Calculations on an extra Co atom in hydrogenated amorphous silicon carbonitride (SiCN:H) with 39% H (mean over cells' lowest sites) with PBEsol on r2SCAN geometries (remark: not checked against measurements; the glass is a bond-switching model; inside a band) yield a (2+/+) level relative to the valence band maximum of -0.02 eV.
With HISS, we obtain for Be on C's site in 4H-SiC in P63mc (on the quasi-cubic site of C, net spin 2 μB at charge 0 and 1 μB at charge -1) (remark: the same atoms are lower as another defect; the spin is unsure; this method missed its lab check) a (0/-) level relative to the valence band maximum of 1.97 eV and a (0/-) level's depth below the conduction band minimum of 1.71 eV. In the lab, SiC (6H, P63mc) shows a defect level above the valence band of 0.6 eV (for Be, acceptor). In the lab, SiC (phase not stated) shows a defect level above the valence band of 0.42 eV (for Be, acceptor, first of two levels, simplified model analysis, Hall measurements).
Calculations on the Ag interstitial (Agᵢ) in cubic diamond (C) with HSE06 hybrid DFT (remark: a lower state may be missing; not converged with the cell's size; less sure for a partly filled d or f shell; the host's gap may be too narrow; this method missed its lab check) yield a (+/0) level relative to the valence band maximum of 2.17 eV, a (+/0) level's depth below the conduction band minimum of 3.13 eV, a (0/-) level relative to the valence band maximum of 3.57 eV and a (0/-) level's depth below the conduction band minimum of 1.73 eV.
With HSE06 hybrid DFT, we obtain for the C interstitial (Cᵢ) in GaSb-I (remark: an unsure finite-size correction; a lower state may be missing; spin-orbit coupling matters here, and is left out; not converged with the cell's size; this method missed its lab check) a (0/-) level relative to the valence band maximum of 0.76 eV and a (0/-) level's depth below the conduction band minimum of 0.12 eV.